Calculated properties

Nd_Hg in tetragonal HgZnSe2 [I-42d, #122] was studied in DFT-HSE06 (remark: 4f levels left out), where its (+/0) defect level above the top of the valence band equals 1.00 eV and its (+/0) defect level below the bottom of the conduction band equals 0.00 eV.